Simulation summary

## InAuO [Cmme], at 6 GPa
PBEsol results
remark: doubtful
mean distance from the Au site to its 2 nearest neighbours: 2.012 Å

## K3Na3Au6As4 [Cm]
PBEsol results
mean distance from the Au site to its 2 nearest neighbours: 2.529 Å